Ta₂TiC₃ in C2/m, no. 12, ε_[100] = -1.5%, uniaxial by CHGNet 0.3.0 (machine-learned potential) -> energy difference ΔE with respect to the unstrained lattice 1.869 meV per atom, stress along the uniaxial loading direction (positive for tension) -3.602 GPa
AgCuAl₂ in P2/m, no. 10, -2.4% biaxial strain parallel to (001) by EAM (force field) (remark: doubtful: it relaxed to a cell whose proportions differ from the given one's by over 8%) -> energy difference ΔE with respect to the unstrained lattice 12.52 meV per atom, mean biaxial stress (tension positive) -5.531 GPa
LaSO in Cmce, no. 64, ε_[100] = -1.5%, uniaxial by MACE-MPA-0 (machine-learned potential) -> energy difference ΔE with respect to the unstrained lattice 1.182 meV per atom, stress along the uniaxial loading direction (positive for tension) -1.269 GPa
HfSSe in P2₁/m, no. 11, ε_[001] = -0.8%, uniaxial by r²SCAN+rVV10 -> energy difference ΔE with respect to the unstrained lattice 0.655 meV per atom, stress along the uniaxial loading direction (positive for tension) -1.039 GPa
Au3Cu3Sn2 in P-6m2, -1% biaxial strain in the (0001) plane by DFT (PBE) (remark: doubtful) -> energy difference ΔE with respect to the unstrained lattice 0.856 meV per atom
CuHFCl in R3m, no. 160, -1% biaxial strain parallel to (0001) by PBE+D3(BJ) -> energy difference ΔE with respect to the unstrained lattice 0.999 meV per atom, mean biaxial stress (tension positive) -0.923 GPa
RbLaAsCl in R3m, no. 160, -1% biaxial strain parallel to (0001) by PBE+D3(BJ) -> energy difference ΔE with respect to the unstrained lattice 1.271 meV per atom, mean biaxial stress (tension positive) -0.616 GPa
Hf2TiGeO8 in P2, +1.5% uniaxial strain along [001], other dimensions held by DFT (PBEsol) -> energy difference ΔE with respect to the unstrained lattice 1.664 meV per atom, stress along the uniaxial loading direction (positive for tension) 3.220 GPa
β-NaS in P6₃/mmc, no. 194, +3% biaxial strain parallel to (112̄0), zero out-of-plane strain by DFT (PBEsol) -> energy difference ΔE with respect to the unstrained lattice 5.428 meV per atom, mean biaxial stress (tension positive) 1.615 GPa
YSc₂N₃ in I4/mmm, no. 139, +0.8% biaxial strain parallel to (001) by DFT (PBEsol) -> energy difference ΔE with respect to the unstrained lattice 1.881 meV per atom, mean biaxial stress (tension positive) 3.229 GPa
ordered Hf₀.₂₅Zr₀.₇₅O₂ in Amm2, no. 38, shear strain of +3.6% between the [001] and [010] directions by DFT (PBEsol) -> energy difference ΔE with respect to the unstrained lattice 1.455 meV per atom, τ 1.144 GPa
Li₂CoCl₄ in Cmmm, no. 65, ε_[010] = +1.5%, uniaxial by SevenNet-l3i5 (machine-learned potential) -> energy difference ΔE with respect to the unstrained lattice 0.338 meV per atom, stress along the uniaxial loading direction (positive for tension) 0.368 GPa
Ta₃Mo₂CrN₆ in P3m1, no. 156, +0.5% biaxial strain parallel to (0001) by MACE-MPA-0 (machine-learned potential) -> energy difference ΔE with respect to the unstrained lattice 0.993 meV per atom, mean biaxial stress (tension positive) 3.090 GPa
ordered Ta₀.₅Nb₀.₅P in Imm2, no. 44, +0.8% biaxial strain parallel to (001) by SevenNet-l3i5 (machine-learned potential) -> energy difference ΔE with respect to the unstrained lattice 2.353 meV per atom, mean biaxial stress (tension positive) 2.924 GPa
TiN, +3% biaxial strain parallel to (110) by MEAM (force field) -> energy difference ΔE with respect to the unstrained lattice 30.77 meV per atom, mean biaxial stress (tension positive) 16.52 GPa
Mn3Co3Ga2N2 in Pmmm, -3% biaxial strain in the (100) plane by PET-OMat-S (machine-learned potential) -> energy difference ΔE with respect to the unstrained lattice 23.20 meV per atom, mean biaxial stress (tension positive) -12.56 GPa
ordered Mg₀.₇₅Zn₀.₂₅O in Pm3̄m, no. 221, ε_[111] = -1.2%, uniaxial by rigid-ion Morse (force field) -> energy difference ΔE with respect to the unstrained lattice 1.143 meV per atom, stress along the uniaxial loading direction (positive for tension) -3.219 GPa
BeZnSTe in Cm, no. 8, +1.6% biaxial strain parallel to (001), zero out-of-plane strain by MACE-MPA-0 (machine-learned potential) -> energy difference ΔE with respect to the unstrained lattice 4.166 meV per atom, mean biaxial stress (tension positive) 1.912 GPa
AgCuAl in Imm2, +2% uniaxial strain along [001] by MACE-MPA-0 (machine-learned potential) -> energy difference ΔE with respect to the unstrained lattice 0.603 meV per atom, stress along the uniaxial loading direction (positive for tension) 0.631 GPa
Hf₂Sn₂S₇Se in Cm, no. 8, ε_[001] = +2%, uniaxial by SevenNet-l3i5 (machine-learned potential) -> energy difference ΔE with respect to the unstrained lattice 1.498 meV per atom, stress along the uniaxial loading direction (positive for tension) 0.957 GPa
Co₂IrNiAs₂ in P6̄2m, no. 189, -2% biaxial strain parallel to (0001) by MACE-MPA-0 (machine-learned potential) -> energy difference ΔE with respect to the unstrained lattice 8.537 meV per atom, mean biaxial stress (tension positive) -5.441 GPa
alpha-Ti₃AlC₂, -2% biaxial strain parallel to (0001) by DFT (PBEsol) -> energy difference ΔE with respect to the unstrained lattice 13.66 meV per atom, mean biaxial stress (tension positive) -8.988 GPa
TaP in P6̄m2, no. 187, +2.4% biaxial strain parallel to (0001), zero out-of-plane strain by PET-OMat-S (machine-learned potential) -> energy difference ΔE with respect to the unstrained lattice 22.69 meV per atom, mean biaxial stress (tension positive) 9.170 GPa
zinc blende SnC, ε_[110] = +1.6%, uniaxial by DFT (PBEsol) -> energy difference ΔE with respect to the unstrained lattice 2.669 meV per atom, stress along the uniaxial loading direction (positive for tension) 3.522 GPa
SrCuSb in P6₃/mmc, no. 194, +3% biaxial strain parallel to (0001) by r2SCAN meta-GGA -> energy difference ΔE with respect to the unstrained lattice 19.13 meV per atom, mean biaxial stress (tension positive) 3.800 GPa
Zr₂CoNiSi₄ in Pm, no. 6, +0.75% biaxial strain parallel to (001) by CHGNet 0.3.0 (machine-learned potential) -> energy difference ΔE with respect to the unstrained lattice 0.669 meV per atom, mean biaxial stress (tension positive) 0.949 GPa
Li₂InSb in P4/mmm, no. 123, +0.8% biaxial strain parallel to (001) by DFT (PBEsol) (remark: doubtful: the k-mesh, or the interpolation on it, may be too coarse) -> energy difference ΔE with respect to the unstrained lattice 0.390 meV per atom, mean biaxial stress (tension positive) 0.627 GPa
ordered HfSe₁.₅S₀.₅, two-dimensional crystal, uniaxial ε = +0.8% along the shortest lattice translation by PET-OMAD-S (machine-learned potential) -> energy difference ΔE with respect to the unstrained lattice 0.476 meV per atom, uniaxial stress as force per unit width (positive for tension) 0.490 N/m
Ga₆P₅As in Pmm2, no. 25, +1.6% biaxial strain parallel to (100), zero out-of-plane strain by DFT (PBE) -> energy difference ΔE with respect to the unstrained lattice 5.601 meV per atom, mean biaxial stress (tension positive) 2.734 GPa
cubic CoZrF₆ in Fm3̄m, no. 225, +2% biaxial strain parallel to (110) by PET-OMat-S (machine-learned potential) -> energy difference ΔE with respect to the unstrained lattice 4.696 meV per atom, mean biaxial stress (tension positive) 2.127 GPa
ordered Sn₀.₅Ge₀.₅ in I4̄m2, no. 119, +2.4% biaxial strain parallel to (001), zero out-of-plane strain by PET-MAD-S 1.6 (machine-learned potential) -> energy difference ΔE with respect to the unstrained lattice 10.96 meV per atom, mean biaxial stress (tension positive) 2.408 GPa
2H-WTe2 in P63/mmc, -4.5% biaxial strain in the (0001) plane, other dimensions held by vdW-DF2 -> energy difference ΔE with respect to the unstrained lattice 54.88 meV per atom, mean biaxial stress (tension positive) -7.279 GPa